Calculated properties

Co substituting for Al at the Σ5 (310)[001] symmetric tilt grain boundary in L12 Al3Sc, most stable site, one solute atom per 1.06 nm²
functional: DFT-r2SCAN
shortest Co–Al interatomic distance involving the solute: 2.38 Å
shortest Co–Sc interatomic distance involving the solute: 3.23 Å
Hirshfeld spin moment of the Co solute: 0.00 μB
Voronoi volume of the Co solute: 14.6 Å³

Co_Cu at the θ-CuAl2(001)/TiN(001) CSL interface with Al termination of the θ-CuAl2, lowest-energy site, one solute atom per 0.72 nm², 1:4 surface unit cell match, twist angle 0°, TiN strain 0.3% and 0.3%
functional: DFT-r2SCAN
remark: an idealized interface, with no sites tried inside the TiN
shortest Co–Al interatomic distance involving the solute: 2.37 Å
shortest Co–Cu interatomic distance involving the solute: 2.54 Å
shortest Co–Ti interatomic distance involving the solute: 3.26 Å
q_Bader of the Co solute: -3.80 e
Hirshfeld spin moment of the Co solute: 0.00 μB
Voronoi volume of the Co solute: 12.1 Å³